DFT results

[r2SCAN+rVV10] VAt2 (space group #164): ΔHf = -0.6 eV/atom
[r2SCAN] Cu2InGe (space group P21/m): elastic modulus c11 = 149 GPa, elastic modulus c12 = 73.4 GPa, elastic modulus c13 = 86.8 GPa, elastic modulus c22 = 155 GPa, elastic modulus c23 = 59.5 GPa, elastic modulus c33 = 104 GPa
[r2SCAN+rVV10] C10H10O5Pb (space group #2): pressure derivative of the band gap = -74.1 meV/GPa, theoretical volume deformation potential of the band gap aV = 1.11 eV, theoretical dE_g^dir/d ln V = 1.40 eV, K = 14.9 GPa
[r2SCAN+SOC] BaAu2SiTe4 (space group #23): spin splitting ΔEVB = 28 meV, VB spin-splitting coefficient α = 0.52 eV Å, spin splitting of the conduction band = 3 meV, spin-splitting strength α in the conduction band = 0.13 eV Å